With r2SCAN+rVV10, we obtain for dicobalt hexacarbonyl tert-butylacetylene adsorbed on bare Si(100), with buckled dimers (p(2×2)) (coverage 0.42 per nm², intact) (remark: this method missed its lab check; partly dissociated, with a bond stretched by over 18%) an adsorption energy (negative if bound) of -3.50 eV.
Calculations on a C atom (bonded to 3 H and N; one of 6 alike) of intact adsorbed SiH(NMe2)3 on HfO2(-111) (monoclinic, fluorinated, F coverage 18.3 nm⁻²) (coverage 0.76 per nm²) with r2SCAN ΔSCF on r2SCAN+rVV10 geometries (remark: its lab check passed, but had no case like this; the surface is metastable, as it has a lower form; a bond of the surface opens) yield a C 1s binding energy (referenced to the vacuum level of the adsorbate-free surface, calibrated to one measured line) of 293.08 eV.
With HSE06 ΔSCF on r2SCAN+rVV10 geometries, we obtain for a C atom (in C3H9Si; bonded to 3 H and Si; one of 3 alike) of the adsorbed product of the step O-H* + SiMe3(NMe2) → O-SiMe3* + HNMe2 on hydroxylated α-quartz SiO2(0001) (9.7 geminal OH/nm²) (coverage 0.70 per nm²) (remark: not checked against measurements; the product may have lower forms) a binding-energy offset of the C 1s XPS peak from that of C bonded to 3 H and one Si in gas-phase N-(trimethylsilyl)dimethylamine of -0.03 eV.
With RPBE//r2SCAN+rVV10, we obtain for the reaction Si-H* + ZnEt2 → Si-ZnEt* + C2H6 (ligand exchange on a hydrogen-ended surface) on 4H-SiC(0001):H, one H atom per outermost Si (0.98 nm² cell) (remark: not checked against measurements; on the hexagonally stacked one of this polytype's two terraces) an energy of adsorption of the unreacted species (exothermic taken as negative) of 0.24 eV, a ΔE_rxn (separated reactants → separated products) of -0.55 eV, an energy of the adsorbed products relative to the separated reactants, prior to desorption of -0.31 eV and a ΔE_des (gaseous product) of -0.25 eV.
With ωB97M-V//ωB97X-D3(BJ), we obtain for gaseous SeCl(NMe2) (name: chloro(dimethylamido)selenium) (remark: not checked against measurements; the ion is at best metastable) an adiabatic ionisation potential (AIP) of 8.15 eV.
Calculations on the O self-interstitial in monoclinic ZrO2 (net spin 0 μB at charge 0 and 1 μB at charge -1) with HSE06 (remark: a lower electronic state was found; one charge is never the lowest (negative U); one vibration describes it poorly; such values missed their lab check) yield a HR factor, q = 0, starting at the q = -1 geometry of 70, a 1D effective phonon energy ħΩ, charge 0, 0/-1 CCD of 40 meV and a 1D effective phonon energy ħΩ, charge -1, 0/-1 CCD of 30 meV.
Calculations on a Ga atom (with a share of the trapped electrons; neighbours O at 1.88, 1.90 and 1.91 Å; nearest metal In at 2.68 Å; 1.76 Å from the defect) at an O vacancy (charge 0; the missing O was bonded to 1 In, 2 Ga and 1 Zn; nearest metals Ga at 1.8 Å, In at 1.8 Å, Zn at 2.5 Å, Ga at 2.5 Å and Ga at 3.5 Å) in amorphous In-Ga-Zn oxide (In:Ga:Zn = 3:2:1) with r2SCAN (remark: not checked against measurements; a learned potential made the glass; with the core hole its sign may differ) yield an initial-state contribution to the Ga 1s binding energy shift from the average over Ga atoms in the defect-free film of 0.33 eV and an initial-state Ga 1s core-level shift (CLS) from the same atom's binding energy in the pristine structure of 0.17 eV.
Calculations on an O atom (bonded to 3 In and 2 Ga at 2.00 to 2.59 Å) in amorphous indium gallium oxide with an atomic In:Ga ratio of 3:1 (defect-free, quenched sample 7) with r2SCAN (remark: such values missed their lab check; a learned potential made the glass) yield a NQCC C_Q for ¹⁷O of 2.30 MHz and an electric-field-gradient (EFG) asymmetry η of 0.74.
With LAK on r2SCAN geometries, we obtain for a Ga atom (with a share of the trapped electrons; neighbours O at 1.89, 1.89 and 1.95 Å; nearest metal Ga at 2.64 Å; 1.67 Å from the defect) at an O vacancy (charge 0; the missing O was bonded to 3 Ga; nearest metals Ga at 1.6 Å, Ga at 1.7 Å, Ga at 2.4 Å, Zn at 3.0 Å and Zn at 3.4 Å) in amorphous gallium zinc oxide with an atomic Ga:Zn ratio of 1:1 (remark: such values missed their lab check; a learned potential made the glass) a ⁷¹Ga quadrupole coupling constant (C_Q) of -17.6 MHz and an electric-field-gradient (EFG) asymmetry η of 0.53.
With HSE06, we obtain for an interstitial H atom in diamond-cubic Ge [Fd-3m] (at the measured lattice, charge 0, spin 1/2, about D3d symmetry, nucleus: Ge with 4 Ge at 2.43 to 2.45 Å, 3.71 Å from the atom with the most spin, mean of 6 alike) (remark: this charge is never the stable one; probably depends on the cell's size; the isotropic part lacks core polarization) an a_iso(⁷³Ge) of -12.9 MHz and a ⁷³Ge axial hyperfine parameter b (defined by A∥ = a + 2b) of 0.28 MHz.
With r2SCAN, we obtain for vacancy-assisted Bi migration in molybdenum carbide MoC [P-6m2] (on C's site, paired with a vacancy of C) (remark: not checked against measurements; activation energies built on it missed their lab check) a migration energy in the (001) plane of 3.77 eV, an E_m (3D), upper bound of 4.75 eV and an energy of the highest solute–vacancy exchange transition state above the lowest-energy solute–vacancy pair of 3.77 eV.
With r2SCAN+rVV10, we obtain for an MFM capacitor at V = 0 (film: Pca21 HfO2 (001), both electrodes: Mo (110)) (8 cation planes thick, bcc Mo strained to fit the film, abrupt single-domain model, polarization counted from cubic fluorite, with 1 O removed for each outermost cation at its top interface) (remark: not checked against measurements; such voltages were far off in lab checks, mostly with the wrong sign) a built-in voltage V_bi (top minus bottom electron barrier, D = 0) of -0.94 V.
With r2SCAN, we obtain for an In atom (bonded to 6 O; 3.80 Å from the defect) at an O vacancy holding one H (charge +1; as H on metal; the missing O was bonded to 2 In and 2 Zn; nearest metals Zn at 1.9 Å, In at 2.1 Å, In at 2.2 Å, Zn at 2.7 Å and Zn at 3.4 Å) in amorphous indium zinc oxide with an atomic In:Zn ratio of 1:2 (remark: not checked against measurements; a learned potential made the glass; includes a lasting rearrangement of the glass; without the cell's charged background, about 0.2 eV higher per unit of positive charge; with the core hole its sign may differ) an initial-state contribution to the In 1s binding energy shift from the average over In atoms in the defect-free film of -0.01 eV and an initial-state In 1s core-level shift (CLS) from the same atom's binding energy in the pristine structure of 0.04 eV.
With r2SCAN-D4/SMD//B3LYP-D4, we obtain for the cleavage of the Si-N bond in Si(NHSiH3)2F-NHSiH3 (Si3N4 cluster model) by aqueous HF in the presence of H3PO4 (3 further explicit waters, etchant at 1 mol/L, its parts already together, associative path) (remark: this method missed its lab check; in ωB97M-V/SMD it lies below a neighboring minimum, so is no barrier from that side) a G(TS4) − G(separated reactants) at 25 °C (TS4 involving 2 H transfers) of -27.5 kJ/mol.
With r2SCAN, we obtain for the complex formed by Mg replacing Hf and Si replacing Hf in ordered Hf0.5Zr0.5O2 [Pc] (an ordered alloy, in its lowest form at each charge) (remark: not checked against measurements) a lowest eigenvalue of the elastic dipole tensor in charge state -2, with the Fermi level at the VBM (positive for lattice expansion) of 5.0 eV, a middle eigenvalue of the elastic dipole tensor, charge state -2, E_F at the valence band maximum (positive for lattice expansion) of 8.4 eV and a largest elastic dipole eigenvalue at charge -2, Fermi energy at the valence-band maximum (positive if the lattice expands) of 16.9 eV.
With PBE0-D3(BJ)/SMD//B3LYP-D4 with 12 explicit outer waters, we obtain for the solution-phase equilibrium H3SiO4⁻ + [Sc(H3SiO4)(H2O)5]²⁺ ⇌ [Sc(H3SiO4)2(H2O)4]⁺ + H2O (solvent: water) (ligand, in any protonation state: silicate) (remark: the same calculation in ωB97M-V/SMD missed its lab check; the method's mean absolute error on like measurements is 3.3 log units) a lg K for complex formation at 25 °C of 7.8.
Calculations on F transfer to the surface (MoF6* → MoF5* + F*) on the Si-terminated Mo3Si(110) slab with a preadsorbed I layer of 5.2 atoms nm⁻² (1.35 nm² cell) with rev-vdW-DF2 (remark: this method missed its lab check on clean surfaces' barriers; it binds differently on the clean surface) yield a change in apparent activation energy relative to the clean surface, both measured from the gas phase of 0.21 eV.
Calculations on N2H4* on PhEt-covered Mo(321) (1.2 PhEt nm⁻²) (1.67 nm² cell, PhEt: ethylbenzene) with rev-vdW-DF2 (remark: this method missed its lab check on clean surfaces; the clean surface's cell may differ in width) yield a change in adsorbate binding energy from the clean surface (positive = weakened, negative = strengthened) of 0.16 eV.
With r2SCAN on r2SCAN+rVV10 geometries, we obtain for hexagonal MoSe2 (2H, P63/mmc) with 6.25% F occupancy of the Se site (2.0×10²¹ F atoms/cm³) (bulk layered crystal, periodic array of neutral dopants, at the undoped r2SCAN+rVV10 lattice, site symmetry m, no spin-orbit coupling) (remark: not checked against measurements; another form is close in energy, and other methods may prefer it) an E_V(doped) − E_V(undoped) with the host cores aligned of -0.033 eV, a fraction of spectral weight preserved at the valence band edge of 95 %, a F contribution to the valence band maximum of 0.6 %, a minority-minus-majority spin splitting of the valence band maximum (VBM) of 0.048 eV, a ΔE_C on doping (host-core aligned) of -0.003 eV and a Bloch character retained by the conduction band edge of 64 %.
Calculations on the reaction Ni(CH2CHCH2)(Cp)* → Ni(CH2CHCH2)* + (Cp)* on Ni/Si-terminated NiSi(010) (axes b < a < c) with optB88-vdW//rev-vdW-DF2 (remark: the same calculation in rev-vdW-DF2 missed its lab check) yield a barrier height from the adsorbed reactant to the transition state of 0.17 eV and a transition-state energy referenced to the vapor-phase reactant of -2.39 eV.
Calculations on an O atom (bonded to 3 In; 3.43 Å from the defect) at an O vacancy (charge 0; the missing O was bonded to 2 Ga; nearest metals Ga at 1.6 Å, Ga at 1.7 Å, Ga at 2.6 Å, In at 3.3 Å and In at 3.5 Å) in amorphous indium gallium oxide with an atomic In:Ga ratio of 1:2 with HSE06 on r2SCAN geometries (remark: such values missed their lab check; a learned potential made the glass) yield a NQCC C_Q for ¹⁷O of 5.03 MHz.
Calculations on an O-site vacancy in wurtzite BeO (net spin 0 μB at charge 0 and 1 μB at charge -1) with HISS (remark: one charge is never the lowest (negative U); the carrier changes its orbital on the way; such barriers missed their lab check, and real ones can be far lower) yield a Marcus barrier for electron capture in charge state 0 of 0.00 eV.
Calculations on the etch step (*Ge)SiCl3 + H(g) → *Ge• + SiHCl3(g) (H• breaking the last Si-Ge back bond, from the Si side; once the site has reacted with 2 Cl2) on Si0.5Ge0.5(100)-(2×1):Cl (one Cl per dimer atom) (at a site with one Si that starts bonded to Cl at 2.07, Cl at 2.07, Cl at 2.08, Cl at 2.69 and Ge at 2.55 Å, whose 2.55 Å bond breaks, 1.22 nm² cell) with r2SCAN+rVV10 (remark: includes the strain of a crowded layer; may include the relief of strain in an etched pit; one random arrangement of the alloy; other bonds change too) yield a ΔE_ZPE (separated reactants → separated products) of 0.22 eV.
Calculations on an O atom (bonded to 1 In and 2 Ga at 1.80 to 2.46 Å) in amorphous indium gallium oxide with an atomic In:Ga ratio of 1:5 (defect-free, quenched sample 6) with HSE06 on r2SCAN geometries (remark: such values missed their lab check; a learned potential made the glass) yield a NQCC C_Q for ¹⁷O of -5.12 MHz.